With LAK on r2SCAN geometries, we obtain for heavily iodine-doped β-Ga₂O₃ (C2/m) with dopants occupying 5.56% of the oxygen sites (3.2×10²¹ atoms/cm³) (neutral dopant superlattice, 3 Ga nearest neighbors, 1 of them tetrahedrally coordinated, lattice fixed at the undoped r2SCAN value, without SOC) (remark: not checked against measurements; the valence band edge is ill-defined) a theoretical mean energy of the third-lowest impurity band in the gap (above the valence band edge) of 1.00 eV, a theoretical bottom of the third-lowest impurity band in the gap (above the valence band edge) of 0.85 eV, a theoretical top of the third-lowest impurity band in the gap (above the valence band edge) of 1.17 eV, a filling of the third-lowest impurity band in the gap of 100 %, a share on I of the third-lowest impurity band in the gap of 44 % and a share on I's neighbors of the third-lowest impurity band in the gap of 4 %.
With DFT (r2SCAN), we obtain for 4H-SiC (P63mc) with Mg on 2.78% of the C sites (1.3×10²¹ cm⁻³) (periodic array of neutral dopants, site beside 4 Si (quasi-cubic), at the undoped r2SCAN lattice, site symmetry 1, no spin-orbit coupling) (remark: not checked against measurements; another form is close in energy, and other methods may prefer it) a theoretical mean energy of the third-lowest impurity band in the gap (above the valence band edge) of 2.81 eV, a theoretical bottom of the third-lowest impurity band in the gap (above the valence band edge) of 2.56 eV, a theoretical top of the third-lowest impurity band in the gap (above the valence band edge) of 3.09 eV, a filling of the third-lowest impurity band in the gap of 0.0 %, a share on Mg of the third-lowest impurity band in the gap of 5.0 % and a share on Mg's neighbors of the third-lowest impurity band in the gap of 39 %.
Calculations on GaN (P63mc) with Bi on 6.25% of the N sites (2.7×10²¹ cm⁻³) (periodic array of neutral dopants, at the undoped r2SCAN lattice, no spin-orbit coupling) with DFT (r2SCAN) (remark: not checked against measurements; the doped cell is a semimetal) yield a theoretical mean energy of the third-lowest impurity band in the gap (above the valence band edge) of 2.04 eV, a theoretical bottom of the third-lowest impurity band in the gap (above the valence band edge) of 1.19 eV, a theoretical top of the third-lowest impurity band in the gap (above the valence band edge) of 2.70 eV, a filling of the third-lowest impurity band in the gap of 99 %, a share on Bi of the third-lowest impurity band in the gap of 37 % and a share on Bi's neighbors of the third-lowest impurity band in the gap of 25 %.